transition-state theory on r2SCAN+rVV10 (no better than guessing on published processes) predicts that the initial uptake of MoO2Cl2 after the inhibitor (diethylamino)trimethylsilane (100 Pa; a layer with a one-molecule gap in each cell wherever it stays) on bare Mo(110) versus amorphous SiO2 with 4.1 OH per nm² (precursor at 10 Pa) (remark: this method missed its lab check on sticking probabilities; first steps on ideal surfaces, not a film's selectivity; one patch of a glass that a learned potential made; the slab has a lower form; this approach missed its lab check on selectivity; uptake on Mo(110) may be too high) has a log10 of the uptake rate ratio of Mo(110) to SiO2 at 250 °C of 6.3.